The band of the bend of OH bonded to two Hf (the 3rd highest in wavenumber of 4 such; one mode per cell) at the reacting site after the step O-H* + Si(nPr)Cl3 → O-Si(nPr)Cl2* + HCl on hydroxylated monoclinic HfO2(-111) with terminal and bridging OH densities of 2.3 and 2.3 nm⁻² respectively (1.3 nm² cell) was studied in DFT (PBEsol) (remark: such values missed their lab check in r2SCAN+rVV10; the product may have lower forms), where its harmonic wavenumber equals 936 cm-1.